Crystal; Space group; System; Functional; Remark; Result
tetragonal Ti9TaPd17; I4mm; -; HSE; -; density of states within about 0.4 eV of the Fermi level 0.494 states/eV per atom
cubic ScRhNi4; F-43m; point defect Cu_Ni, 1 of 16 replaced; r²SCAN; -; "density of states within about 0.4 eV of the Fermi level 1.099 states/eV per atom; spin polarisation near the Fermi level -57.32 %; net spin moment of the cell 9.771 μB; largest spin moment on one atom 0.633 μB"
tetragonal UBi2; P4/nmm; point defect Mg_Bi (5-fold site), 25% Mg substitution; DFT-LDA; not the ground state; "density of states within about 0.4 eV of the Fermi level 2.676 states/eV per atom; spin polarisation near the Fermi level 78.53 %; net spin moment of the cell 5.758 μB; largest spin moment on one atom 2.459 μB"
NiAl2; I4/mmm; Si substituting for Al (10-fold site), 1 in 20; HSE; -; density of states within about 0.4 eV of the Fermi level 0.292 states/eV per atom
tetragonal TiPd2Zn; I4/mmm; point defect Cd_Zn, 11.1% Cd substitution; r²SCAN+D3(BJ); doubtful: the average over energy may be far from the value at the Fermi level itself, and can even change the other way; density of states within about 0.4 eV of the Fermi level 0.707 states/eV per atom
orthorhombic Sr2PtPd3Si4; C222; point defect Ag_Pd (4-fold site), 1 of 9 replaced; GAM; -; density of states within about 0.4 eV of the Fermi level 0.469 states/eV per atom
orthorhombic La2GaAl4Si; Amm2; -; r²SCAN; doubtful; "density of states within about 0.4 eV of the Fermi level 0.303 states/eV per atom; energy of mixing from La2GaAl5 and La2GaSi5 in the Amm2 structure -25.02 meV/atom"
MoCu2Al6; P-3m1; W substituting for Mo, 1 in 4; HSE; -; density of states within about 0.4 eV of the Fermi level 0.300 states/eV per atom
GdCdGa; P31m; Li substituting for Ga (next to 6 Cd and 3 Gd), 1 in 9; GGA-PBEsol; -; "density of states within about 0.4 eV of the Fermi level 0.607 states/eV per atom; spin polarisation near the Fermi level -37.87 %; net spin moment of the cell 63.92 μB; largest spin moment on one atom 7.035 μB"
Cu3Au-type Pt3In; -; -; TASK; -; density of states within about 0.4 eV of the Fermi level 0.634 states/eV per atom
monoclinic Ba2InTe4; P2_1/m; -; r²SCAN+D4; doubtful: the k-points may have missed a band edge, or a crossing of bands; density of states within about 0.4 eV of the Fermi level 0.027 states/eV per atom
hexagonal Ca5Sb3; P6_3/mcm; point defect In_Sb, 1 of 12 replaced; HSE12s; -; density of states within about 0.4 eV of the Fermi level 0.226 states/eV per atom